{"compound": "silicon-I", "system": "nearest-neighbor Au_{Si}–C_{Si} pair, total magnetization (μB): 0 for q = +1, 1 for q = 0", "method": "HSE06", "trap level E_t − E_v (1+/0) [eV]": 0.26, "trap depth E_c − E_t (1+/0) [eV]": 0.88}
{"compound": "argutite (germanium dioxide)", "system": "Cu_{Ge}, minimum-energy configuration at every charge state", "method": "DD-r2SCAN", "remark": "not checked against measurements", "trap level E_t − E_v (0/1−) [eV]": 0.97, "rate of change with pressure of E_T − E_V for the (0/-1) level [meV/GPa]": -7, "pressure coefficient of the energy separation from the (0/-1) level up to the CBM [meV/GPa]": 59}
{"compound": "vacancy of Pt beside a vacancy of Se in free-standing monolayer 1T-PtSe2", "method": "r2SCAN+rVV10", "remark": "such values missed their lab check", "trap level E_t − E_v (1+/0) [eV]": 0.23, "trap depth E_c − E_t (1+/0) [eV]": 1.35, "ε(+1/0) − E_vac [eV]": -5.72, "trap level E_t − E_v (0/1−) [eV]": 1.30, "trap depth E_c − E_t (0/1−) [eV]": 0.28, "ε(0/-1) − E_vac [eV]": -4.65}
{"compound": "monoclinic hafnium oxide", "space_group": "P21/c", "system": "B_{i}, spin magnetic moments of 1 and 0 μB in charge states -2 and -3, respectively, metastable in charge state -3", "method": "DD-r2SCAN", "remark": "one charge is never the lowest (negative U)", "trap level E_t − E_v (2−/3−) [eV]": 5.38, "trap depth E_c − E_t (2−/3−) [eV]": 1.20}
{"compound": "an extra La atom in hydrogenated amorphous carbon (a-C:H) with 36% H", "system": "mean over cells' lowest sites", "method": "r2SCAN+rVV10 on r2SCAN geometries", "remark": "not checked against measurements; the glass is a bond-switching model", "trap level E_t − E_v (1+/0) [eV]": 0.98}
{"compound": "tungsten trioxide", "space_group": "P21/c", "system": "F_{i}", "method": "r2SCAN with HSE06 band edges", "remark": "a lower state may be missing; a charge may not be stable; the host's gap is unsure; the carriers probably lie mostly on the host's atoms", "trap level E_t − E_v (2+/1+) [eV]": 1.61, "trap depth E_c − E_t (2+/1+) [eV]": 1.50}
{"compound": "beta-Ga2O3", "space_group": "C2/m", "system": "Pt on Ga's site, in its lowest form at each charge", "method": "r²SCAN", "remark": "one charge would lose its carrier to a band; not checked against measurements", "trap level E_t − E_v (0/1−) [eV]": 3.33, "rate of change with pressure of E_T − E_V for the (0/-1) level [meV/GPa]": 20, "pressure coefficient of the energy separation from the (0/-1) level up to the CBM [meV/GPa]": 25}
{"compound": "bromellite (beryllium oxide)", "system": "Mo_{i}", "method": "HSE06", "remark": "a lower state may be missing; less sure for a partly filled d or f shell; the host's gap may be too narrow; this method missed its lab check", "trap level E_t − E_v (0/2−) [eV]": 8.13, "trap depth E_c − E_t (0/2−) [eV]": 1.43, "trap level E_t − E_v (2−/4−) [eV]": 8.16, "trap depth E_c − E_t (2−/4−) [eV]": 1.40}